Simulation summary

gas–solid reaction Pt(CH3)2(CO)2(g) + O2(g) -> Pt(s) + 4 CO(g) + 3 H2(g) by RPBE//rev-vdW-DF2 (remark: this method missed its lab check, putting depositions too far uphill) → ΔEel for the reaction 0.02 eV, reaction free energy at 200 °C with each gas at 1 bar -3.71 eV, reaction free energy at 300 °C with each gas at 1 bar -4.34 eV, reaction free energy at 400 °C with each gas at 1 bar -4.97 eV